Computed values

ordered Ga0.25Al0.75N (P-1), neutral Va(N) center (site 2 of 5), 32-atom cell, chemical potentials of the pure elements | PET-OMat-S (machine-learned potential) | E_f 4.44 eV
Ga2TeSe (P3m1), neutral Ga vacancy (site 6 of 6), 36-atom cell, from the pure elements | rev-vdW-DF2 | E_f 1.82 eV
Sr7Bi3O2 (I4/mmm), neutral Va(O) center, 24-atom cell, chemical potentials of the pure elements | r2SCAN+D4 | E_f 6.79 eV
Hf4Zr3C2N5 (P1), neutral Hf(Zr) center (site 2 of 3), 42-atom cell, chemical potentials of the pure elements | HSE06 (remark: doubtful: it includes the strain energy of another functional's geometry) | E_f 0.02 eV
ZrCu5Al7 (C2), neutral Va(Al) center (next to 5 Al, 5 Cu and 2 Zr), 26-atom cell, chemical potentials of the pure elements | GGA-PBEsol | E_f 1.49 eV
Hf3Rh3Ni2B (P-62m), neutral Ni(Hf) center, 27-atom cell, chemical potentials of the pure elements | LDA (remark: doubtful: it includes the strain energy of another functional's geometry) | E_f 2.74 eV
Ba6RhPd (C2/m), neutral Va(Pd) center, 32-atom cell, chemical potentials of the pure elements | r²SCAN | E_f 1.17 eV
Au5Al (P-62m), neutral Al(Au) center (next to 2 Al and 10 Au), supercell size: 36 atoms, chemical potential limit: Au-rich | HSE06 (remark: doubtful: it includes the strain energy of another functional's geometry) | E_f -0.14 eV
TiWPt2Al4 (Pmm2), neutral Pt(Al) center (site 4 of 4), 32-atom cell, chemical potentials of the pure elements | OFR2 (remark: doubtful: it includes the strain energy of another functional's geometry) | E_f 0.52 eV
HfZrCTe (P6_3mc), neutral Va(Te) center, 32-atom cell, chemical potentials of the pure elements | HSE06 (remark: doubtful: it includes the strain energy of another functional's geometry) | E_f 3.05 eV
GaAl3N3P (Amm2), neutral Al(Ga) center, 64-atom cell, chemical potentials of the pure elements | BEEF-vdW (remark: doubtful: it includes the strain energy of another functional's geometry) | E_f -1.29 eV
CdZn5S5Se (Cm), neutral Zn vacancy (site 1 of 5), 36-atom cell, from the pure elements | r2SCAN+rVV10 (remark: doubtful: it includes the strain energy of another functional's geometry) | E_f 4.18 eV